Simulation summary

Task: estimate the DFT-r2SCAN result for substitutional Ge on the Al site (13-fold site) in Co-Cu-Al compound Co₃CuAl₄ [P4/mmm, no. 123] (1 in 16) (remark: doubtful: the cells may be in different spin or electronic states, so their differences needn't come from the stated change).
Answer: lattice parameter a 2.858 Å, lattice parameter c 11.54 Å, average distance from the dopant site to its 13 nearest neighbors 2.635 Å and change in cell volume per atom 1.156 %

Task: estimate the DFT-r2SCAN result for WMoAl10 [P312].
Answer: lattice parameter a 4.867 Å and lattice parameter c 8.823 Å

Q: What does DFT-r2SCAN give for Bi substituting for Si (site 4 of 5) in Si4C [C2] (1 in 32)?
A: The lattice parameter a is 11.23 Å, the lattice constant b is 5.018 Å, the lattice parameter c is 7.879 Å, the average distance from the dopant site to its 2 nearest neighbors is 2.428 Å and the change in cell volume per atom is 2.674 %.

Task: estimate the DFT-r2SCAN result for substitutional Sb on the Sn site in silver zinc tin telluride (Ag₂ZnSnTe₄) [I4̄2m, no. 121] (1 in 4).
Answer: lattice parameter a 6.296 Å, lattice parameter c 13.04 Å, average distance from the dopant site to its 4 nearest neighbors 2.898 Å and change in cell volume per atom 0.444 %

Task: estimate the r²SCAN+D3(BJ) result for HfZrSeTe₃ [Cm, no. 8].
Answer: lattice parameter a 14.97 Å, lattice constant b 3.931 Å and lattice parameter c 6.793 Å

Q: What does DFT-r2SCAN give for substitutional Cu on the Si site in eta-Fe₅Si₃ (1 in 12)?
A: The lattice parameter a is 6.742 Å, the lattice parameter c is 4.651 Å, the average distance from the dopant site to its 11 nearest neighbors is 2.491 Å and the change in cell volume per atom is 1.163 %.

Task: estimate the DFT-r2SCAN result for the Sr-Pt-Ag-Ga compound SrPtAgGa₂ [Cmme, no. 67].
Answer: lattice parameter a 6.299 Å, lattice constant b 6.317 Å and lattice parameter c 10.44 Å

Q: What does DFT-r2SCAN give for Y4ZnC2Bi [P-6m2]?
A: The lattice parameter a is 3.676 Å, the lattice parameter c is 14.98 Å, the calculated density is 6.193 g/cc, the mean nearest-neighbor separation is 2.675 Å and the separation of the closest pair of atoms is 2.473 Å.

Task: estimate the DFT-r2SCAN result for the Cr-Al compound Cr₅Al [Cmmm, no. 65] (remark: doubtful).
Answer: lattice parameter a 4.220 Å, lattice constant b 12.64 Å and lattice parameter c 2.994 Å

Task: estimate the DFT-r2SCAN result for substitutional Al on the Hg site (site 3 of 3) in Cd₃Hg₃S₅Te [P3m1, no. 156] (1 in 9).
Answer: lattice parameter a 4.257 Å, lattice parameter c 20.65 Å, average distance from the dopant site to its 4 nearest neighbors 2.302 Å and change in cell volume per atom -0.649 %

Task: estimate the DFT-r2SCAN result for strontium tungsten oxide (SrW₄O₁₂) [Im3̄m, no. 229].
Answer: lattice parameter a 7.683 Å

Q: What does DFT-r2SCAN give for substitutional Na on the Zr site in aluminum zirconium carbide (Al₄Zr₂C₅) [R3̄m, no. 166] (1 in 6)?
A: The lattice parameter a is 3.359 Å, the lattice parameter c is 40.88 Å, the average distance from the dopant site to its 6 nearest neighbors is 2.499 Å and the change in cell volume per atom is 0.631 %.

Task: estimate the DFT-r2SCAN result for the Au-Al compound Au₂Al [I4₁/amd, no. 141].
Answer: lattice parameter a 2.997 Å and lattice parameter c 23.02 Å

Measurements on CsHF2 (I4/mcm) find a density of 3.86 g/cm³.
Q: What does DFT-PBEsol give for CsHF₂ [C2/m, no. 12]?
A: The lattice parameter a is 7.956 Å, the lattice constant b is 4.603 Å, the lattice parameter c is 5.659 Å, the calculated density is 3.116 g/cc, the mean nearest-neighbor separation is 1.605 Å and the mean nearest-neighbour (NN) distance of cesium for a coordination number of 6 is 2.981 Å.

Q: What does DFT-PBEsol give for the Co-Ni-Cu compound CoNi₃Cu₂ [P3̄m1, no. 164]?
A: The lattice parameter a is 4.934 Å, the lattice parameter c is 6.083 Å, the calculated density is 9.376 g/cc, the mean nearest-neighbor separation is 2.427 Å and the separation of the closest pair of atoms is 2.407 Å.

Q: What does DFT-r2SCAN give for Ga substituting for Zn (site 2 of 3) in CdZn3O4 [Pm] (1 in 12)?
A: The lattice parameter a is 5.368 Å, the lattice constant b is 3.300 Å, the lattice parameter c is 5.854 Å, the average distance from the dopant site to its 4 nearest neighbors is 1.873 Å and the change in cell volume per atom is 0.355 %.

Q: What does DFT-r2SCAN give for the Hf-Ni-Au compound HfNi₄Au [F4̄3m, no. 216]?
A: The lattice parameter a is 6.749 Å.

Task: estimate the DFT-r2SCAN result for the Re-Al compound Re₄Al₁₁ [P1̄, no. 2].
Answer: lattice parameter a 5.130 Å, lattice constant b 5.168 Å and lattice parameter c 8.941 Å

Q: What does DFT-r2SCAN give for substitutional Ga on the Al site (next to 8 Al, 1 Cu, 2 Ti and 1 W) in Ti-W-Cu-Al compound Ti₂WCuAl₈ [Amm2, no. 38] (1 in 24)?
A: The lattice parameter a is 7.997 Å, the lattice constant b is 3.850 Å, the lattice parameter c is 11.79 Å, the average distance from the dopant site to its 12 nearest neighbors is 2.781 Å and the change in cell volume per atom is -0.065 %.

Task: estimate the DFT-r2SCAN result for substitutional C on the N site (next to 1 Al and 2 Si) in SrAlSiN₃ [P2₁, no. 4] (1 in 24).
Answer: lattice parameter a 5.712 Å, lattice constant b 5.188 Å, lattice parameter c 5.723 Å, average distance from the dopant site to its 3 nearest neighbors 1.902 Å and change in cell volume per atom 0.868 %

Task: estimate the DFT-r2SCAN result for substitutional Bi on the Sn site (site 2 of 3) in La-Pd-Cu-Sn compound La₂PdCu₃Sn₄ [C222, no. 21] (1 in 12).
Answer: lattice parameter a 6.473 Å, lattice constant b 6.467 Å, lattice parameter c 10.53 Å, average distance from the dopant site to its 4 nearest neighbors 2.760 Å and change in cell volume per atom 1.032 %

As measured, CdTe (cubic, F-43m) has a density of 5.85 g/cm³.
Q: What does DFT-PBEsol give for cadmium telluride (CdTe) [C2, no. 5]?
A: The lattice parameter a is 7.835 Å, the lattice constant b is 4.524 Å, the lattice parameter c is 10.26 Å, the calculated density is 6.574 g/cc, the mean nearest-neighbor separation is 2.833 Å and the mean nearest-neighbour (NN) distance of tellurium for a coordination number of 4 is 2.836 Å.

Task: estimate the DFT-r2SCAN result for substitutional Ta on the Y site (next to 12 Si) in yttrium rhodium silicide (Y₂RhSi₃) [P6₃/mmc, no. 194] (1 in 8).
Answer: lattice parameter a 8.103 Å, lattice parameter c 7.726 Å, average distance from the dopant site to its 12 nearest neighbors 2.989 Å and change in cell volume per atom -3.867 %

Q: What does DFT-r2SCAN give for Cu2ZnSiSe4 [I-42m]?
A: The lattice parameter a is 5.522 Å and the lattice parameter c is 11.09 Å.

Task: estimate the DFT-r2SCAN result for substitutional Bi on the Ga site in NaCl-type GaN (1 in 27).
Answer: lattice parameter a 4.264 Å, average distance from the dopant site to its 6 nearest neighbors 2.295 Å and change in cell volume per atom 3.396 %

Q: What does DFT-r2SCAN give for substitutional Se on the P site in HfTiAsP [P6₃mc, no. 186] (1 in 8)?
A: The lattice parameter a is 3.659 Å, the lattice parameter c is 12.18 Å, the average distance from the dopant site to its 6 nearest neighbors is 2.624 Å and the change in cell volume per atom is 0.834 %.

Q: What does DFT-r2SCAN give for substitutional Ge on the Ga site (4-fold site) in strontium platinum gallium silicide (Sr₂Pt₄Ga₃Si) [C222, no. 21] (1 in 9) (remark: doubtful: a reported test of magnetic order or of stability may not show what is said of it)?
A: The lattice parameter a is 5.940 Å and the lattice constant b is 6.547 Å.

Task: estimate the DFT-r2SCAN result for IrNi₂Ge₂Si [P4mm, no. 99].
Answer: lattice parameter a 3.765 Å, lattice parameter c 5.785 Å, calculated density 9.779 g/cc, mean nearest-neighbor separation 2.356 Å and mean nearest-neighbour (NN) distance of iridium for a coordination number of 9 2.618 Å

Q: What does DFT-PBEsol give for GaNbO4 [I-4]?
A: The lattice parameter a is 5.961 Å and the lattice parameter c is 8.430 Å.

Q: What does DFT-r2SCAN give for substitutional In on the Au site in Ta-Fe-Au compound TaFe₄Au [F4̄3m, no. 216] (1 in 4)?
A: The lattice parameter a is 6.872 Å, the average distance from the dopant site to its 16 nearest neighbors is 2.888 Å and the change in cell volume per atom is 0.843 %.

Q: What does DFT-HSE06 give for S substituting for O (site 2 of 2) in MgIn2GeO6 [R3] (1 in 24)?
A: The lattice parameter a is 5.289 Å, the lattice parameter c is 14.07 Å, the average distance from the dopant site to its 4 nearest neighbors is 2.362 Å and the change in cell volume per atom is 3.683 %.

Measurements on Zr3GeO8 (I-42m) find a = 5.005, c = 10.55 Å (neutron diffraction).
Q: What does DFT-r2SCAN give for Zr₃GeO₈ [I4̄2m, no. 121]?
A: The lattice parameter a is 5.019 Å and the lattice parameter c is 10.49 Å.